First-principles data

harmonic transition-state theory on r2SCAN+rVV10//rev-vdW-DF2 gives the step in which adsorbed CH2CHCH(CH2)O and adsorbed O react to give adsorbed CH2CCH(CH2)O and adsorbed OH on Ir(100) (remark: the same calculation in rev-vdW-DF2 missed its lab check on barriers) a common logarithm of the rate constant of the forward reaction in s⁻¹ per site, at 200 °C and unit coverages of 1.6, a common logarithm of the rate constant of the forward reaction in s⁻¹ per site, at 300 °C and unit coverages of 3.6, a common logarithm of the rate constant of the forward reaction in s⁻¹ per site, at 400 °C and unit coverages of 5.0 and a log10 of the backward rate constant in site⁻¹ s⁻¹ at 300 °C and unit coverages of 1.9.